Task: estimate the PET-OMat-S (machine-learned potential) result for MnScAlS2Se2 [P1].
Answer: volume 26.0 Å³ per atom

Task: estimate the PET-OMat-S (machine-learned potential) result for Ta5Pt [Cmmm].
Answer: volume 17.7 Å³ per atom